DFT results

DFT-PBEsol run on SrHN [Cmcm, orthorhombic], (0 0 1) facet, 8.1 Å thick film finished: calculated E_gap = 1.16 eV
DFT-HSE06 run on ordered Hg₀.₅Zn₀.₅O [I-42d, tetragonal], (1 1 0) facet, 3.5 Å thick film finished: calculated E_gap = 3.17 eV
DFT-HSE06 run on Ag3Sn, (100) film, about 9 Å thick ({11-20} on the underlying hexagonal axes), with Au for the outermost Ag finished: calculated E_gap = 0.00 eV
DFT-PBEsol run on PdTiSi [P-62m, hexagonal], (10-10) facet, 3.7 Å thick film finished: calculated E_gap = 0.00 eV